compound; symmetry; case; functional; remark; result
ordered Sc0.125Al0.875N; Cm; Mn_Al defect, ordered alloy, Wyckoff position 2a, coordinated by 4 N at an average distance of 1.91 Å; HSE; this method missed its lab check on levels; FWHM at 300 K of the luminescence from electron capture by a centre of charge 0 0.66 eV
ordered In0.75Al0.25As; P-43m; K_Al defect, ordered alloy; DD-RSH-CAM; a charge may not be stable; FWHM at 300 K of the luminescence from electron capture by a centre of charge 0 0.27 eV
cadmoselite (cadmium selenide); -; Re_Cd defect; HSE; -; FWHM at 300 K of the luminescence from electron capture by a centre of charge +2 0.26 eV
HfSiO4; I41/amd; interstitial N; DD-RSH-CAM; "a lower state may be missing; this method missed its lab check on levels"; FWHM at 300 K of the luminescence from electron capture by a centre of charge 0 0.96 eV
magnesium aluminate spinel; -; W_Mg defect; DD-RSH-CAM; -; free-to-bound emission linewidth at 300 K (hole capture in charge state +1) 0.89 eV
ordered Mg0.125Zn0.875Se; F-43m; Ge_Zn defect, ordered-alloy cell, site 4b, Se coordination number 4, mean interatomic distance to these Se atoms 2.47 Å; HSE; -; free-to-bound emission linewidth at 300 K (hole capture in charge state 0) 0.36 eV
Al3YN4; Cm; Pt_Y defect, ordered alloy; DD-RSH-CAM; -; free-to-bound emission linewidth at 300 K (hole capture in charge state -1) 0.51 eV
ordered In0.5Al0.5P; P-4m2; Pb_In defect; HSE; this method missed its lab check on levels; free-to-bound emission linewidth at 300 K (hole capture in charge state 0) 0.31 eV
luzonite Ga3AlAs4; P-43m; interstitial W, an ordered alloy; HSE; "a lower state may be missing; this method missed its lab check on levels"; free-to-bound emission linewidth at 300 K (hole capture in charge state 0) 0.21 eV
ordered Ga0.25Al0.75P; P-43m; vanadium substitutional on Ga, ordered alloy; DD-RSH-CAM; this method missed its lab check on levels; free-to-bound emission linewidth at 300 K (hole capture in charge state -1) 0.28 eV
ordered Ga0.125Al0.875N; Cm; Gd_Ga defect, ordered alloy; HSE; -; FWHM at 300 K of the luminescence from electron capture by a centre of charge +1 0.58 eV
rhombohedral BaTiO3; R3m; interstitial Ag; DD-RSH-CAM; "a lower state may be missing; this method missed its lab check on levels"; FWHM at 300 K of the luminescence from electron capture by a centre of charge +2 0.76 eV